DFT results

Calculations on the neutral barium vacancy (VBa) in Au2 Ba1 Ga2 (P4/nmm, no. 129) (40-atom cell, chemical potentials of the pure elements) with DFT (PBEsol) yield a formation energy E_f of 3.35 eV. Calculations on a neutral Cu vacancy in Cu2In (Fd-3m) (24-atom cell, In-rich) with PET-MAD-S 1.6 (machine-learned potential) yield a formation energy E_f of 0.68 eV. Calculations on a neutral Ti vacancy (site 3 of 4) in Ti6RuCu5 (Cm) (36-atom cell, from the pure elements) with hybrid DFT (HSE06) (remark: doubtful: it includes the strain energy of another functional's geometry) yield a formation energy E_f of 3.18 eV. With DFT (r2SCAN), we obtain for the neutral tantalum vacancy (VTa) in Ni3 Ta1 (P6_3/mmc, no. 194) (24-atom supercell, Ni-rich conditions) a formation energy E_f of 1.43 eV. With mBEEF, we obtain for a neutral strontium interstitial (Sr_i) in Al1 Nb1 O5 Sr1 (C2/c, no. 15) (32-atom cell, chemical potentials of the pure elements) (remark: doubtful: it includes the strain energy of another functional's geometry) a formation energy E_f of 1.61 eV. With DFT (r2SCAN), we obtain for the neutral nitrogen vacancy (VN) (site 1 of 2) in Hf3 Mo2 N6 Nb1 (R3, no. 146) (48-atom cell, chemical potentials of the pure elements) a formation energy E_f of 3.69 eV. Calculations on a neutral Al vacancy (next to 8 Al, 2 Nb and 2 Ti) in TiNbAl6 (C2/m) (24-atom cell, from the pure elements) with DFT (PBEsol) yield a formation energy E_f of 2.54 eV. Calculations on a neutral Sc-on-Co antisite in Sc3CoAu2 (P4/mmm) (24-atom cell, from the pure elements) with DFT (PBEsol) yield a formation energy E_f of 1.58 eV. Calculations on the neutral oxygen vacancy (VO) (site 2 of 2) in Cr1 H1 O2 (Cc, no. 9) (32-atom cell, chemical potentials of the pure elements) with hybrid DFT (HSE06) (remark: doubtful: it includes the strain energy of another functional's geometry) yield a formation energy E_f of 5.27 eV. With MACE-MPA-0 (machine-learned potential), we obtain for a neutral S interstitial in Y2MnZrS6 (R3) (30-atom cell, from the pure elements) a formation energy E_f of 0.67 eV. With DFT (r2SCAN), we obtain for the neutral silver vacancy (VAg) (site 1 of 3) in Ag5 Ba6 Ga1 (C2/m, no. 12) (24-atom cell, chemical potentials of the pure elements) a formation energy E_f of 0.44 eV. Calculations on the neutral carbon vacancy (VC) (site 1 of 3) in ordered Ta0.2Nb0.8C (R-3m, no. 166) (40-atom cell, chemical potentials of the pure elements) with r2SCAN+SOC (remark: doubtful: it includes the strain energy of another functional's geometry) yield a formation energy E_f of 0.49 eV.